Computed values

Crystal, Space group, System, Method, Remark, Result, experiment
tetragonal Ti2GeO6, "P42/mnm, tetragonal", mobile holes (h⁺), r2SCAN with spin–orbit coupling, -, maximum S²σ/τ at room temperature 5.7 ×10¹⁰ W/(m K² s); maximum S²σ/τ at 600 K 15 ×10¹⁰ W/(m K² s); maximum S²σ/τ at 900 K 26 ×10¹⁰ W/(m K² s), -
monoclinic Na2Sn(C2O4)2, "C2/c, monoclinic", -, HSE, -, electronic dielectric constant 2.71; refraction index 1.65; optical birefringence 0.125; below-gap reflectance 0.060; optical polarizability 16.3 Å³ per formula unit, -
rhombohedral Ba3Lu4O9, "R3, rhombohedral", electrons as charge carriers, HSE06 with spin–orbit coupling, -, "max. power factor/τ (Seebeck magnitude ≥ 100 μV/K, T = 300 K) 2.8 ×10¹⁰ W/(m K² s); max. power factor/τ (Seebeck magnitude ≥ 100 μV/K, T = 600 K) 8.7 ×10¹⁰ W/(m K² s)", -
tetragonal CaMnGe, "P4/nmm, tetragonal", -, r2SCAN+U, without LO-TO splitting, maximum zone-center phonon frequency (no LO-TO splitting) 230 cm^-1, -
zinc-blende CdS, F-43m, electrons, PBEsol on HSE06 bands, -, highest phonon energy ħω_max 36 meV, -
orthorhombic NbNiSi, "Pnma, orthorhombic", -, r²SCAN, -, F_vib including zero-point energy at 50 K 46 meV/atom; F_vib including zero-point energy at 100 K 45 meV/atom; F_vib including zero-point energy at 200 K 33 meV/atom; F_vib including zero-point energy at 298 K 12 meV/atom; F_vib including zero-point energy at 600 K -92 meV/atom; F_vib including zero-point energy at 1000 K -288 meV/atom, -
trigonal yttrium trifluoride, "P-3c1, trigonal", electrons as charge carriers, HSE06 with spin–orbit coupling, "The electrons are so heavy that they may hop rather than move in bands, which the calculation assumes", Seebeck coefficient at room temperature and a carrier concentration of 1e+18 cm⁻³ -793 μV K⁻¹; Seebeck coefficient at room temperature and a carrier concentration of 1e+19 cm⁻³ -595 μV K⁻¹; Seebeck coefficient at room temperature and a carrier concentration of 1e+20 cm⁻³ -396 μV K⁻¹; Seebeck coefficient at room temperature and a carrier concentration of 1e+21 cm⁻³ -197 μV K⁻¹, -
cubic NiIr7, "Fm-3m, cubic", -, r²SCAN, -, pressure coefficient of the highest-frequency mode 1.7 cm-1/GPa; Gruneisen parameter of the highest phonon mode 2.83; lowest mode Grüneisen constant from 50 cm-1 upwards 1.4; bulk modulus of elasticity 350 GPa, -
C11b tungsten disilicide, -, -, r²SCAN, -, pressure coefficient of the highest-frequency mode 2.4 cm-1/GPa; Gruneisen parameter of the highest phonon mode 1.23; lowest mode Grüneisen constant from 50 cm-1 upwards 1.23; bulk modulus of elasticity 233 GPa, bulk modulus = 222 GPa
CdO, F-43m, -, HSE06 with spin–orbit coupling, -, intrinsic S at 600 K -629 μV K⁻¹; intrinsic S at 900 K -397 μV K⁻¹, -
trigonal W2MoSe6, "P3m1, trigonal", -, r2SCAN and r2SCAN+rVV10, signs depend on the cell's orientation, electronic term of the EO tensor element r33 -0.12 pm/V; electronic term of the EO tensor element r51 0.04 pm/V; electronic term of the EO tensor element r13 0.01 pm/V; electronic term of the EO tensor element r22 -0.03 pm/V, -
cubic Cu2MnTe2, "F-43m, cubic", -, r²SCAN, -, largest phonon frequency in the Brillouin zone 202 cm^-1; highest longitudinal-optic mode frequency at the Brillouin zone centre 198 cm^-1; mean phonon frequency 118 cm^-1; Debye temp. (from avg. phonon frequency) 226 K; largest frequency gap in the phonon band structure 0 cm^-1; zero-point vibrational energy (ZPVE) 21.9 meV/atom, -
Cu2In2SeS3, C2, electrons, r2SCAN with spin–orbit coupling, "The undoped crystal's own electrons and holes change the coefficient by 10 μV/K or more up to 10¹⁸ per cm³ at 600 K and up to 10¹⁹ at 900 K, and the second set's often at heavier doping and lower temperature too. Those values hang on the gap, and on giving electrons and holes the same relaxation time. r2SCAN usually makes a gap too narrow. HSE06 gives these bands a gap of 1.09 eV", "max. power factor/τ (Seebeck magnitude ≥ 100 μV/K, T = 900 K) 5.4 ×10¹⁰ W/(m K² s)", -
cubic cesium aluminate, "Fd-3m, cubic", mobile holes (h⁺), r2SCAN with spin–orbit coupling, -, Seebeck coefficient at 600 K and a carrier concentration of 1e+18 cm⁻³ 811 μV K⁻¹; Seebeck coefficient at 600 K and a carrier concentration of 1e+19 cm⁻³ 612 μV K⁻¹; Seebeck coefficient at 600 K and a carrier concentration of 1e+20 cm⁻³ 414 μV K⁻¹; Seebeck coefficient at 600 K and a carrier concentration of 1e+21 cm⁻³ 215 μV K⁻¹, -
orthorhombic Pt2Al, "Pnma, orthorhombic", at a temperature of 600 K, r²SCAN, -, median mean free path (MFP) of heat-conducting phonons 6.1 nm; median speed of heat-carrying phonons 1.8 km/s; median phonon scattering time for heat-carrying modes 3.0 ps, -
monoclinic disodium thiosulfate, "P21/c, monoclinic", -, r²SCAN, -, average on-site force constant of Na 41 N/m; average on-site force constant of S 597 N/m; average on-site force constant of O 346 N/m, -
tetragonal SrNb4O6, "P4/mmm, tetragonal", at a temperature of 600 K, r²SCAN, -, cubic anharmonic force as a percentage of the harmonic force at classical thermal displacements 20; percentage contribution of four-phonon processes to the scattering of heat-carrying phonons 22; percentage of lattice thermal conductivity from wave-like tunnelling 18, -
cubic Ga4SbAs3, "P-43m, cubic", -, r2SCAN+rVV10 and r2SCAN, -, C11 110 GPa; C12 48.7 GPa; C44 55.0 GPa, -
trigonal Ba3P6O6N8, "P-3, trigonal", at a temperature of 300 K, r²SCAN, -, cubic anharmonic force as a percentage of the harmonic force at classical thermal displacements 13; percentage contribution of four-phonon processes to the scattering of heat-carrying phonons 6; percentage of lattice thermal conductivity from wave-like tunnelling 6, -
rhombohedral Ca3GeN3, "R-3, rhombohedral", -, HSE06 with spin–orbit coupling, -, "Seebeck coefficient along a at zero doping and T = 900 K -487 μV K⁻¹; Sc (undoped, 900 K) 148 μV K⁻¹", -
Ba3HfSn2O9, P-3m1, at 300 K, r²SCAN, -, frequency at 50% cumulative lattice thermal conductivity for 100 nm grains 105 cm^-1; frequency at 90% cumulative lattice thermal conductivity for 100 nm grains 300 cm^-1, -
Tl2CO3, C2/m, -, r2SCAN+rVV10, -, convex hull distance ΔE_hull 0.0 meV/atom; atomization energy per atom 4.74 eV atom⁻¹; calculated density 7.60 g/cc; formation energy per atom including spin-orbit coupling -1.188 eV atom⁻¹, "density = 7.16 g/cm³, formation enthalpy = -700 kJ/mol (298 K)"
tetragonal BaNbO2N, "P4mm, tetragonal", -, r²SCAN, -, average on-site force constant of Ba 109 N/m; average on-site force constant of Nb 477 N/m; average on-site force constant of O 163 N/m; average on-site force constant of N 253 N/m, -
trigonal Mn4Ta2O9, "P-3c1, trigonal", at a temperature of 300 K, r2SCAN+U, -, frequency at 50% cumulative lattice thermal conductivity for 100 nm grains 68 cm^-1; frequency at 90% cumulative lattice thermal conductivity for 100 nm grains 185 cm^-1, -